Calculated properties

cotunnite-type SnCl2 (space group Pnma)
functional: r2SCAN+rVV10 shifted to the HSE06 gap
energy at which direct absorption first reaches 1 per micrometre: 4.17 eV
calculated excess of the optical onset over the energy gap: 0.26 eV
energy at which direct absorption first reaches 10 per micrometre: 4.40 eV
α_direct at λ = 589 nm: 0.00 per μm
ideal PCE at 0.5 μm absorber thickness (direct transitions only): 0.0 %